First-principles data

Q: What does rev-vdW-DF2 give for the band of the rock of NH2 bonded to Ge (one mode per cell) at the reacting site after the step NH3(g) → NH2* + H* (at neighbouring atoms of two dimers in one row (bare Ge and bare Ge)) on clean, 2×1-reconstructed (001) face of silicon (cell area 2.4 nm²) (remark: not checked against measurements; the product may have lower forms)?
A: The out-of-plane IR intensity per cell is 0.7 km/mol.

Task: estimate the rev-vdW-DF2 result for the band of the skeletal bend at CH bonded to two C and two Mo (one mode per cell) at the reacting site after the step Pt(MeCp)Me3 → Pt(MeCp)Me2* + Me* on Mo(110) (clean) (cell area 1.1 nm²) (remark: not checked against measurements; other bonds also changed, which the equation doesn't show; the product may have lower forms).
Answer: out-of-plane IR intensity per cell 0.0 km/mol

Q: What does r2SCAN+rVV10 give for the band of the O-H stretch of hydrogen-bonded OH bonded to Si (the lower in wavenumber of 2 such; one mode per cell) at the reacting site after the step O-H* + SiMe3(OMe) → O-SiMe2(OMe)* + CH4 on hydroxylated α-cristobalite SiO2(101) (single silanols, 4.9 OH/nm²) (cell area 1.6 nm²) (remark: not checked against measurements; the product may have lower forms)?
A: The out-of-plane IR intensity per cell is 190 km/mol.

Task: estimate the DFT (PBEsol) result for the band of the O-H stretch of weakly hydrogen-bonded OH bonded to two Zn (one mode per cell) at the reacting site before the step O-SiH3* + H2O → O-SiH2(OH)* + H2 (earlier: SiH3(NiPr2) binds at O-H and loses NiPr2 as HNiPr2) on amorphous InGaZnO4 with a surface OH density of 6.9 nm⁻² (cell area 1.2 nm²) (remark: not checked against measurements; one small patch, and a learned potential made the glass).
Answer: out-of-plane IR intensity per cell 18 km/mol

Q: What does DFT (PBEsol) give for the band of the symmetric Ru-N stretch of N bonded to two C and two Ru (mixed with the motion of the slab's own bonds; one mode per cell) at the reacting site after the step SiMe3* → SiMe2* + Me* (earlier: SiMe3(NMe2) dissociates at its bond to NMe2) on Ru(0001) (clean) (cell area 1.0 nm²) (remark: not checked against measurements; the product may have lower forms)?
A: The out-of-plane IR intensity per cell is 0.7 km/mol.

Task: estimate the r2SCAN+rVV10 result for the band of the C-H stretch of CH3 bonded to N (the higher in wavenumber of 2 such; one mode per cell) at the reacting site after the step Ge-H* + Hf(NEtMe)4 → Ge-NEtMe* + HfH(NEtMe)3 on Ge(100)-(2×1):H with one H bonded to each Ge of every dimer (cell area 1.3 nm²) (remark: not checked against measurements; the product may have lower forms).
Answer: out-of-plane IR intensity per cell 21 km/mol

Task: estimate the DFT (PBEsol) result for the band of the N-C stretch of CH3 bonded to N (mixed with the C-C stretch of CH3 bonded to C; the lower in wavenumber of 2 such; one mode per cell) at the reacting site after the step Hf(NEtMe)4 → Hf(NEtMe)3* + NEtMe* on clean β-Si3N4(0001) slab (cell area 1.5 nm²) (remark: not checked against measurements; the product may have lower forms).
Answer: out-of-plane IR intensity per cell 9.6 km/mol

Q: What does DFT (PBEsol) give for the band of the symmetric La-O stretch of OH bonded to Hf and two La (mixed with the antisymmetric La-O stretch of O bonded to Hf and three La; skeletal bend at Hf bonded to two Cl and four O; one mode per cell) at the reacting site after the step O-HfCl3* + H2O → O-HfCl2(OH)* + HCl (earlier: HfCl4 binds at O-H and loses Cl as HCl) on hydroxylated hexagonal La2O3(0001) at a coverage of 10.0 OH per nm² (cell area 1.2 nm²) (remark: not checked against measurements; one of several forms of this termination; the product may have lower forms; less sure, as it couples to atoms that were held; rough, from few k-points)?
A: The IR band intensity per simulation cell (sum over both field directions parallel to the surface) is 63 km/mol.